Simulation summary

Formula	Space group	Functional	Result
AlMn3V4	Im-3m, cubic	r²SCAN	maximum on-site magnetic moment 2.86 μB; μ_0M_s 0.09 T; unsigned degree of spin polarisation at EF 49 %
Li47NO23Tc	Pm, monoclinic	r²SCAN	maximum on-site magnetic moment 2.39 μB; μ_0M_s 0.00 T; energetic preference for ferromagnetism over the lowest-lying alternative ordering -1 meV per magnetic atom